Simulation summary

LDA on r²SCAN+rVV10 geometries predicts that the 180° domain wall on (11-20) in wurtzite AlN (the armchair inversion boundary, at -4% biaxial strain across the polar axis) (remark: not checked against measurements) has a domain wall energy per unit area of 377 mJ/m² and a domain-wall migration barrier per unit area of 453.9 mJ/m².
scalar-relativistic r²SCAN predicts that an isolated pair of neutral Nb and Os atoms (lowest electronic state found) has an energy of the next electron configuration found above the lowest at 1.8 Å separation of 0.27 eV and an energy of the next electron configuration found above the lowest at 2 Å separation of 0.17 eV.
transition-state theory on rev-vdW-DF2//r²SCAN+rVV10 predicts that the reaction TaCl5 → TaCl4* + Cl* at a full inhibitor layer of butanethiol (bound by BuSH → C4H9* + S* + ½ H2; 2.7 per nm²) on bare W(110) surface (at a gas pressure of 10 Pa, in a 1.48 nm² simulation cell) (remark: not checked against measurements; from a constrained structure, not a true saddle; the inhibitors move aside, over an unknown barrier; the top may be a constrained point on the way into the layer; with estimated vibrations) has a lg(k/s⁻¹) for the reaction starting from the adsorbed state, 400 °C of 8.7.
DD-RSH-CAM gives F on O's site in HfZrO4 (P-1) (an ordered alloy, on the 2i site with 1 Hf + 2 Zr + 1 O neighbours at a mean 2.20 Å) (remark: this method missed its lab check) a (0/+1) charge transition level above the VBM of 5.95 eV and a (0/+1) charge transition level below the CBM of 0.57 eV.
r²SCAN on HSE06 geometries predicts that a vacancy of Zr in monoclinic ZrO2 (P21/c) (charge -3, spin 1/2, about C1 symmetry, nucleus: Zr with 7 O at 2.04 to 2.29 Å, 2.06 Å from the atom with the most spin) (remark: this charge is never the stable one) has a spin-up minus spin-down electron count in the atom's Voronoi cell of -0.015 electrons.
r²SCAN with a full core hole predicts that an O atom (neighbours Ga at 1.88 Å (which has 4 O), Zn at 1.96 Å (4 O), In at 2.40 Å (6 O), In at 2.41 Å (6 O)) in reduced-density amorphous InGaZnO4 (ρ = 5.53 g cm⁻³) (quenched structure 3, no defects, broadening of 1 eV, energy axis shifted so the ZnO peak matches experiment) (remark: such values missed their lab check; a learned potential made the glass) has an oxygen K-edge XAS onset (0.25 Mb cross-section threshold) of 531.87 eV, a centroid energy of the O K-edge absorption spectrum between 528 and 548 eV of 538.34 eV, an O K-edge XANES peak energy (peak 1 of 2) of 533.5 eV and a photon energy of O K-edge absorption peak 2 of 2 of 537.2 eV.
r²SCAN+rVV10 gives a neutral Ga atom on Al's site in clean AlN(0001) (2×2) Al-adatom surface (1.00 nm² surface cell) (remark: its k-points omit Γ, so the gap may be too wide) a highest occupied level of the slab (with Ga in an adatom's place, relative to vacuum) of -4.61 eV, a lowest unoccupied level of the slab (with Ga in an adatom's place, relative to vacuum) of -3.10 eV, a highest occupied level of the slab (with Ga in the top atomic layer (a site that bears an adatom), relative to vacuum) of -4.47 eV and a lowest unoccupied level of the slab (with Ga in the top atomic layer (a site that bears an adatom), relative to vacuum) of -3.01 eV.
transition-state theory on HSE06-D3(BJ)//r²SCAN+rVV10 gives the reaction SiH3CH3(g) → SiH3* + CH3* (dissociative adsorption) at the two atoms of one dimer (bare Ge and bare Ge) on Si(001)-(2×1):H surface, apart from the reacting sites (surface cell area 2.36 nm²) (remark: r2SCAN+rVV10 missed its lab check on barriers) a log k (base 10, s⁻¹) referenced to the adsorbed state, T = 800 °C of 5.3 and a log k (base 10, s⁻¹) referenced to the adsorbed state, T = 1000 °C of 6.4.
transition-state theory on optB88-vdW//r²SCAN+rVV10 predicts that the reaction [S]* + Ru(tmm)(CO)3 → [S]Ru(tmm)(CO)2* + CO (Ru(tmm)(CO)3 = tricarbonyl(trimethylenemethane)ruthenium) at a full inhibitor layer of benzenethiol (bound by PhSH → C6H5* + S* + ½ H2; 1.9 per nm²) on bare Ru(0001) surface (at a gas pressure of 10 Pa, in a 1.57 nm² simulation cell) (remark: not checked against measurements; an unconfirmed saddle; with estimated vibrations) has a lg(k/s⁻¹) for the reaction starting from the adsorbed state, 250 °C of -0.9.
r2SCAN predicts that a B-on-As substitution in zinc blende GaAs (F-43m, #216) (energetically preferred configuration in each charge state) has a diagonal component of the isotropic elastic dipole tensor, P11 = P22 = P33 (charge state -2, EF at VBM, positive for lattice expansion) of -8.1 eV.
HSE06 on r²SCAN geometries predicts that an O atom (bonded to 1 In and 3 Zn at 1.94 to 2.14 Å) in a-InZnO (In:Zn = 1:5) (defect-free, melt-quenched sample 2) (remark: such values missed their lab check; a learned potential made the glass) has a ¹⁷O quadrupolar coupling constant C_Q of 1.62 MHz.
rev-vdW-DF2 gives the reaction CH3C(CH)NH2* → CH3C(CH)NH* + H* on Al/Ni-terminated NiAl(110) a stretched N-H bond length in the TS geometry (bond breaking) of 1.37 Å, an imaginary frequency of the transition state (magnitude, rigid slab) of 1052 cm-1, a net atomic Bader charges summed over the adsorbate in the transition state of -0.95 e and a ZPVE correction to the forward barrier height of -0.19 eV.